DFT results

Fd-3m germanium host with vanadium impurities at 3.12% occupancy of the Ge site (1.4×10²¹ cm⁻³), neutral dopants arranged periodically, fixed undoped r2SCAN cell, without spin-orbit interaction, Ec evaluated at L | HSE06 on r2SCAN geometries (remark: not checked against measurements) | E_VBM − EF: 0.279 eV | εc − εF: 1.304 eV
P-4m2 GaAlAs2 doped with 1.4×10²¹ cm⁻³ Be (12.5% of the Ga sites), ordered alloy phase, periodic dopants in the neutral charge state, undoped r2SCAN lattice vectors, spin-orbit effects omitted | r2SCAN (remark: not checked against measurements) | rigid-band Fermi energy measured downward from the valence band edge of the dopant-free host at matched hole density: 0.287 eV | electronic density of states at EF from the undoped band structure, held rigid with the same number of valence band holes: 7.6e+21 per eV per cm³
γ-InSe (R3m) with As on 6.25% of the Se sites (1.1×10²¹ cm⁻³), bulk layered crystal, periodic array of neutral dopants, site beside 3 In (in its layer's lower half, along z), at the undoped r2SCAN+rVV10 lattice, site symmetry 3m, no spin-orbit coupling | TASK on r2SCAN+rVV10 geometries (remark: not checked against measurements; another form is close in energy, and other methods may prefer it) | rigid-band Fermi energy measured downward from the valence band edge of the dopant-free host at matched hole density: 0.483 eV | electronic density of states at EF from the undoped band structure, held rigid with the same number of valence band holes: 3.9e+21 per eV per cm³